Computed values

| Formula | Space group | Method | Remark | Mixing energy relative to Sn3GeSi2N8 and Zr3GeSi2N8 in the Pm structure [meV/atom] |
|---|---|---|---|---|
| Zr2SnGeSi2N8 | Pm | GGA-PBE | doubtful: the cell and its end members may not have kept one structure | -2.251 |